DFT results

Crystal	System	Functional	Remark	Result
C on O's site with added H near the interface of amorphous SiO2 on amorphous InGaZnO4	6.7 Å into the amorphous InGaZnO4 from interface 2	TASK	one site in one model; the glass itself may hold the carrier; the passivant doesn't stay bonded at the defect; a nearby site is lower; a lower state of another sort isn't counted; includes a wider rearrangement of the stack; an unsure charge correction; its depth differs with its charge; the same calculation in HSE06 missed its lab check	+7/+3 CTL referenced to the VBM of amorphous InGaZnO4 1.69 eV
Al_Ga defect near the interface between amorphous Al2O3 and the amorphous InGaZnO4 beneath it	a-InGaZnO4 side, 0.3 Å from interface 2, site with 5 O nearest neighbors	TASK	one site in one model; the glass itself may hold the carrier; involves a charge at which the stack's own anions bond to each other; not converged with the cell's size; the same calculation in HSE06 missed its lab check	+2/0 CTL referenced to the VBM of amorphous InGaZnO4 0.17 eV
C on O's site with added H near the interface of amorphous HfO2 on amorphous InGaZnO4	6.7 Å into the amorphous InGaZnO4 from interface 1	DFT-HSE06	one site in one model; the glass itself may hold the carrier; the passivant doesn't stay bonded at the defect; a nearby site is lower; a lower state of another sort isn't counted; includes a wider rearrangement of the stack; an unsure charge correction; this method missed its lab check	+7/-1 CTL referenced to the VBM of amorphous InGaZnO4 2.61 eV